{"compound": "gaseous Ti(NCO)(OMe)3", "system": "name: (isocyanato)trimethoxotitanium", "method": "ωB97M-V//ωB97X-D3(BJ)", "change in cation energy upon geometry optimization from the neutral structure [eV]": -0.58, "E(anion//anion) − E(anion//neutral) [eV]": -1.03}
{"compound": "bare silicon (001) wafer surface, 2×1 reconstructed", "system": "reaction SiH3CH3(g) → SiH2CH3* + H* (dissociative adsorption; SiH2CH3 goes to the C atom and H to the Si atom) at the two atoms of one dimer (bare Si and bare C), periodic surface cell, 2.36 nm²", "method": "transition-state theory on HSE06-D3(BJ)//r²SCAN+rVV10", "remark": "r2SCAN+rVV10 missed its lab check on barriers", "log10 of the reaction rate per free site in s⁻¹ from the gas at 1 Torr and 600 °C": 4.2, "log10 of the reaction rate per free site in s⁻¹ from the gas at 1 Torr and 800 °C": 3.8, "log10 of the reaction rate per free site in s⁻¹ from the gas at 1 Torr and 1000 °C": 3.6, "log10(k/s⁻¹) from the adsorbed state at 400 °C": 11.5, "log10(k/s⁻¹) from the adsorbed state at 600 °C": 11.5, "log10(k/s⁻¹) from the adsorbed state at 800 °C": 11.6}
{"compound": "alpha-Al2O3", "space_group": "R-3c", "system": "Ga on Al's site next to interstitial O, charge -2", "method": "r2SCAN meta-GGA", "remark": "such values missed their lab check, which had only other elements", "initial-state chemical shift of the Al 2p binding energy with respect to the defect-free host, averaged over 2 atoms located 1.7 Å from the center of the defect [eV]": -0.53, "Al 2p initial-state CLS (binding-energy scale, perfect-crystal reference) of one atom at a distance of 2.0 Å from the defect centre [eV]": -0.69, "Al 2p initial-state CLS (binding-energy scale, perfect-crystal reference) of one atom at a distance of 2.8 Å from the defect centre [eV]": -0.59, "Al 2p initial-state CLS (binding-energy scale, perfect-crystal reference) of one atom at a distance of 3.7 Å from the defect centre [eV]": -0.54}
{"compound": "reaction intermediate for Si–O bond cleavage by OH⁻ in the SiO2 cluster model Si(OSiH3)2(OCH3)-OSiH3 in aqueous solution", "system": "3 further explicit waters, etchant at 1 mol/L, associative path; at this point: adduct", "method": "ωB97M-V/SMD//B3LYP-D4", "Wiberg index of the scissile Si–O bond to the leaving group": 0.55, "IAO partial charge of the central Si [e]": 1.84, "partial charge on the leaving oxygen from intrinsic atomic orbital analysis [e]": -1.03}
{"compound": "NiAl", "space_group": "Pm-3m", "system": "free-standing 1.21 nm thick (110) film, 6 atomic layers", "method": "r2SCAN meta-GGA", "remark": "this method missed its lab check on elements' work functions", "work function [eV]": 4.87}
{"compound": "(-111) surface of β-ZrF4", "system": "ligand transfer F* + Si(CH3)4 → CH3* + SiF(CH3)3, which hands CH3 to a top Zr atom (originally bonded to 6 F), 1.80 nm^2 surface supercell", "method": "r²SCAN+rVV10", "interatomic C-Zr distance in the activated complex (bond made by the reaction) [Å]": 2.36, "interatomic Si-F distance in the activated complex (bond made by the reaction) [Å]": 1.96, "r(Si-C) at the TS, bond broken [Å]": 2.34, "r(F-Zr) at the TS, bond broken [Å]": 2.06, "lower bound on the barrier's imaginary frequency along the reaction coordinate at the transition state [cm^-1]": 217}
{"compound": "IrO2(110)-supported Ru_2 cluster (bare support)", "system": "lowest-energy flat-lying configuration", "method": "r²SCAN+rVV10", "remark": "the thin slab distorts", "r_min(Ru-Ru) within the cluster [Å]": 2.32, "closest contact with a surface O atom [Å]": 1.94, "net atomic charge summed over the cluster, Bader method [e]": 1.20, "μ_spin(cluster), Hirshfeld [Bohr magnetons]": 3.0, "binding energy of the cluster to the surface, relative to the free cluster in the same frozen geometry (positive if bound) [eV]": 7.38}
{"compound": "gas-phase reaction BiH3 → BiH2 + H", "method": "PBE0-D3(BJ)", "R(Bi-H_LG) in the reactant, LG = leaving group [Å]": 1.785, "total Wiberg-Mayer bond index to the leaving ligand": 0.99, "relaxed force constant of the bond that breaks [N/m]": 199, "QTAIM charge of the leaving ligand in the reactant [e]": -0.28, "vertical bond dissociation energy, electronic energy only [kJ/mol]": 261}
{"compound": "the gas-phase reaction SiF(CH3)3 → Si(CH2)(CH3)2 + HF", "method": "r²SCAN-D4//PBE0-D3(BJ)", "remark": "not checked against measurements", "ΔH_r(T = 298 K) [kJ/mol]": 368.6}
{"compound": "the reaction HfNF* → HfF* + N* on Hf/N-terminated HfN(100)", "method": "harmonic transition-state theory on rev-vdW-DF2", "remark": "this method missed its lab check on barriers; the saddle has no imaginary mode on a rigid slab; the program warned about an electronic state", "log10 of the forward rate constant in s⁻¹ at 200 °C": -20.4, "log10 of the forward rate constant in s⁻¹ at 300 °C": -14.5, "log10 of the forward rate constant in s⁻¹ at 400 °C": -10.3}
{"compound": "amorphous ternary oxide containing indium and gallium in a mole ratio of 1 to 1", "system": "O atom (bonded to 1 In and 2 Ga; to 1 In and 3 Ga without the defect; 2.02 Å from the defect) at an O vacancy (charge +2; the missing O was bonded to 1 In and 2 Ga; nearest metals Ga at 1.9 Å, In at 2.5 Å, Ga at 2.7 Å, In at 3.4 Å and Ga at 3.5 Å)", "method": "r2SCAN meta-GGA", "remark": "such values missed their lab check; a learned potential made the glass; includes a lasting rearrangement of the glass", "¹⁷O quadrupolar coupling constant C_Q [MHz]": 4.09, "asymmetry η_Q of the quadrupole coupling tensor": 0.56}
{"compound": "wurtzite ZnO", "space_group": "P6_3mc", "system": "Cu_{Zn}–Sn_{Zn} center, charge +1, atom: Sn with 4 O at 1.95 to 2.04 Å, part of the defect", "method": "PBEsol ΔSCF on r²SCAN geometries", "remark": "such values missed their lab check, which had only other elements; less sure, as charge may have moved towards the hole", "Sn 3d core-level binding energy shift relative to substitutional Sn on the Zn site in charge state +2 [eV]": -0.70}
{"compound": "baddeleyite-type HfO2", "system": "Mg_{Hf} center, charge -1, spin 1/2, about C1 symmetry, nucleus: O with 3 Hf at 2.03 to 2.16 Å, 2.82 Å from the atom with the most spin", "method": "HSE06 hybrid DFT", "remark": "this charge is never the stable one", "¹⁷O principal hyperfine coupling constant (smallest in magnitude) [MHz]": -0.08, "principal component of A(¹⁷O) with the second-largest magnitude [MHz]": 0.27, "¹⁷O principal hyperfine coupling constant (largest in magnitude) [MHz]": -19.4, "A_iso^core(¹⁷O) [MHz]": 5.36}
{"compound": "Al(CH3CH(CH2)CH3)3 adsorbed on Al-terminated θ-CuAl2(001) precovered with 21.9 Cu per nm²", "system": "cell cross-section 1.83 nm^2", "method": "rev-vdW-DF2", "remark": "the layer has a lower arrangement that the search missed; the layer is metastable", "shortest Al–Cu bond length between adsorbate and surface [Å]": 2.43, "shortest C–Cu bond length between adsorbate and surface [Å]": 2.12, "longest Al–C bond in the adsorbed species [Å]": 2.21, "largest C-C bond length inside the adsorbate [Å]": 1.54}
{"compound": "NiSi", "space_group": "Pnma", "method": "RPBE on rescaled r²SCAN geometries", "remark": "not checked against measurements", "area-normalized bulk ballistic conductance G_bal/A along [010] at 300 K [×10¹⁵ S/m²]": 0.563}
{"compound": "vacant O site in low-density amorphous InGaZnO4 (mass density 5.24 g/cm³)", "system": "168-atom supercell, sample 2", "method": "HSE06 hybrid DFT", "remark": "a learned potential made the glass; not checked against measurements", "long-range diffusion barrier relative to the most stable site, q = +2 [eV]": 1.55}